{"formula": "reaction Ru(acac)3* + H* → Ru(acac)2* + Hacac* on Ru(10-11)", "case": "Hacac: acetylacetone (enol), acac: acetylacetonate", "xc": "harmonic transition-state theory on r²SCAN+rVV10//rev-vdW-DF2", "remark": "the same calculation in rev-vdW-DF2 missed its lab check on barriers; close to its periodic image, so may depend on the cell's size; the saddle is only one stage's, and another may be higher; the barrier may be far too high, as the path may not begin at the reactant's lowest pose; DFT didn't follow the whole path", "log10 of the forward rate constant in site⁻¹ s⁻¹ at 200 °C and unit coverages": -8.8, "log10 of the forward rate constant in site⁻¹ s⁻¹ at 300 °C and unit coverages": -4.8, "log10 of the forward rate constant in site⁻¹ s⁻¹ at 400 °C and unit coverages": -2.0, "log10 of the reverse reaction rate per site in s⁻¹ at unit coverages and 300 °C": -2.3}
{"formula": "the reaction SiH3SiH* → SiH3* + SiH* on Si-terminated tetragonal MoSi2(112)", "xc": "harmonic transition-state theory on r²SCAN+rVV10//rev-vdW-DF2", "remark": "the same calculation in rev-vdW-DF2 missed its lab check on barriers", "log10 of the forward rate constant in s⁻¹ at 200 °C": 5.2, "log10 of the forward rate constant in s⁻¹ at 300 °C": 6.4, "log10 of the forward rate constant in s⁻¹ at 400 °C": 7.3}
{"formula": "surface reaction CHNCH_ads → HCN_ads + CH_ads on CoSi₂(111), Si termination", "xc": "harmonic transition-state theory on RPBE//rev-vdW-DF2", "log10 of the forward rate constant in s⁻¹ at 200 °C": 0.8, "log10 of the forward rate constant in s⁻¹ at 300 °C": 2.9, "log10 of the forward rate constant in s⁻¹ at 400 °C": 4.4, "log10 of the reverse reaction rate per site in s⁻¹ at unit coverages and 300 °C": 7.6}
{"formula": "the reaction COH* → OH* + C* on Si-terminated TaSi2(10-12)", "xc": "harmonic transition-state theory on r²SCAN+rVV10//rev-vdW-DF2", "remark": "the same calculation in rev-vdW-DF2 missed its lab check on barriers", "log10 of the forward rate constant in s⁻¹ at 200 °C": 5.6, "log10 of the forward rate constant in s⁻¹ at 300 °C": 6.8, "log10 of the forward rate constant in s⁻¹ at 400 °C": 7.6}
{"formula": "decomposition of surface-bound HCHO to surface-bound CH₂ and O on Ir(111) with 13.6 coadsorbed F atoms per nm²", "case": "1.03 nm² of surface per periodic cell", "xc": "harmonic transition-state theory on r²SCAN+rVV10//rev-vdW-DF2", "remark": "the same calculation in rev-vdW-DF2 missed its lab check on clean surfaces' barriers; the barrier may be too high, as the path starts above the reactants' lowest state", "log10 of the forward rate constant in s⁻¹ at 200 °C": -4.9, "log10 of the forward rate constant in s⁻¹ at 300 °C": -1.9, "log10 of the forward rate constant in s⁻¹ at 400 °C": 0.3, "log10 of the reverse reaction rate per site in s⁻¹ at unit coverages and 300 °C": 10.7}
{"formula": "MoO₂(CH₃)Cl* dissociation into MoO₂Cl* and CH₃* on Mo(321)", "xc": "harmonic transition-state theory on rev-vdW-DF2", "remark": "this method missed its lab check on barriers; the barrier may be too low, as DFT didn't follow the whole path", "log10 of the forward rate constant in s⁻¹ at 200 °C": 10.4, "log10 of the forward rate constant in s⁻¹ at 300 °C": 10.8, "log10 of the forward rate constant in s⁻¹ at 400 °C": 11.0, "log10 of the reverse reaction rate per site in s⁻¹ at unit coverages and 300 °C": 4.9}
{"formula": "*IrCl(CO)₃ + *AlH₃ → *Ir(CO)₃ + *AlH₃Cl on the mixed Al/Ir-terminated IrAl(110) surface", "xc": "harmonic transition-state theory on RPBE//rev-vdW-DF2", "remark": "a bond is so stretched that an adsorbate may be little more than its pieces; the path may rise further; the barrier may be far too high, as the path may not begin at the reactant's lowest pose; only an estimate, as no saddle converged", "log10 of the forward rate constant in site⁻¹ s⁻¹ at 200 °C and unit coverages": 2.2, "log10 of the forward rate constant in site⁻¹ s⁻¹ at 300 °C and unit coverages": 4.0, "log10 of the forward rate constant in site⁻¹ s⁻¹ at 400 °C and unit coverages": 5.2, "log10 of the reverse reaction rate per site in s⁻¹ at unit coverages and 300 °C": -7.8}
{"formula": "CH₃C(CH₃)O(ads) → CH₃CCH₃(ads) + O(ads) on TiN(100) with mixed N/Ti termination", "xc": "harmonic transition-state theory on RPBE//rev-vdW-DF2", "log10 of the forward rate constant in s⁻¹ at 200 °C": 6.5, "log10 of the forward rate constant in s⁻¹ at 300 °C": 7.7, "log10 of the forward rate constant in s⁻¹ at 400 °C": 8.6, "log10 of the reverse reaction rate per site in s⁻¹ at unit coverages and 300 °C": 12.0, "log10 of the probability of reaction per surface impingement from the gas at 300 °C": -11.2}